Within PBE, ZnAg2Zr in Fm-3m is found to have a ΔE_f of -0.10 eV atom⁻¹.
Fe2O3 in C2/m was studied in r2SCAN+U, where its ΔE_f equals -1.66 eV atom⁻¹. When Fe2O3 (α, R-3c) is measured, the formation enthalpy is -824.2 kJ/mol (298 K).
(PHI3)(PO2I2) in P1 was studied in r2SCAN+D4, where its ΔE_f equals -0.53 eV atom⁻¹.
Pb2ThSi2O8 in P3 was studied in r²SCAN, where its ΔE_f equals -2.73 eV atom⁻¹.
Within r²SCAN, CrVTa in Imma is found to have a ΔE_f of -0.10 eV atom⁻¹.
Within r2SCAN+rVV10, NaC7 in P2/m is found to have a ΔE_f of 0.04 eV atom⁻¹.
AgNaRb2Br6 in I4/m was studied in r2SCAN+rVV10, where its ΔE_f equals -1.21 eV atom⁻¹.
RePtAl3 in P3m1 was studied in r²SCAN, where its ΔE_f equals -0.46 eV atom⁻¹.
Mg2RbSe2Br in Pmc2_1 was studied in r2SCANh, where its ΔE_f equals -1.64 eV atom⁻¹.
MgCo6Ge6 in P6/mmm was studied in PBE, where its ΔE_f equals -0.22 eV atom⁻¹.
Within r²SCAN, PtTbAs in P6_3mc is found to have a ΔE_f of -1.39 eV atom⁻¹.
NbNTe in P4/nmm was studied in r2SCAN+rVV10, where its ΔE_f equals -0.75 eV atom⁻¹.
SnMgLi2Se4 in Pmn2_1 was studied in r2SCAN+rVV10, where its ΔE_f equals -1.09 eV atom⁻¹.
Within PBE, ZnCaOS in P6_3mc is found to have a ΔE_f of -1.88 eV atom⁻¹.
Na2S in P4/nmm was studied in r²SCAN, where its ΔE_f equals -1.20 eV atom⁻¹. In the lab, Na2S (Fm-3m) shows a formation enthalpy of -373.2 kJ/mol (298 K).
ZrNa2Cl6 in P2_1/c was studied in r²SCAN, where its ΔE_f equals -2.13 eV atom⁻¹. When ZrNa2Cl6 (P-3m1) is measured, the formation enthalpy is -1835 kJ/mol (298 K).
MnNi2Be in P4/mmm was studied in r²SCAN, where its ΔE_f equals -0.36 eV atom⁻¹.
Within r²SCAN, ZnAgLaLi in F-43m is found to have a ΔE_f of -0.18 eV atom⁻¹.
Within r²SCAN, Pt2PdBa2B2 in Cmcm is found to have a ΔE_f of -0.53 eV atom⁻¹.
CrMn3LiTe5 in C2/m was studied in r²SCAN, where its ΔE_f equals -0.60 eV atom⁻¹.
Within r²SCAN, Li2FeS2O8 in P2_1/c is found to have a ΔE_f of -1.78 eV atom⁻¹.
Within r²SCAN, α-Al2O3 in R-3c is found to have a ΔE_f of -3.31 eV atom⁻¹. In experiments on it, the formation enthalpy is -399.09 kcal/mol (corundum (α), 298 K).
V2TiS4 in C2/m was studied in PBEsol, where its ΔE_f equals -1.24 eV atom⁻¹.
BaGeF6 in R-3m was studied in PBE, where its ΔE_f equals -3.07 eV atom⁻¹.
Within r²SCAN, Pd2YSb in Fm-3m is found to have a ΔE_f of -0.89 eV atom⁻¹.
Within HSE06, Au2TlRbS4 in P4/mnc is found to have a ΔE_f of -0.39 eV atom⁻¹.
Ca2NaN6 in I4/mmm was studied in r2SCAN+rVV10, where its ΔE_f equals -0.50 eV atom⁻¹.
LiTaNi2Sb2 in R3m was studied in PBEsol, where its ΔE_f equals -0.43 eV atom⁻¹.
Within r²SCAN, Lu2MgGa2 in P4/mbm is found to have a ΔE_f of -0.58 eV atom⁻¹.
Within PBE, Os3V in Pm-3m is found to have a ΔE_f of -0.06 eV atom⁻¹.
Mg3B2N4 in I2_13 was studied in r²SCAN, where its ΔE_f equals -1.01 eV atom⁻¹.
Within r²SCAN, Hf2Sc3Si3 in Cmcm is found to have a ΔE_f of -0.78 eV atom⁻¹.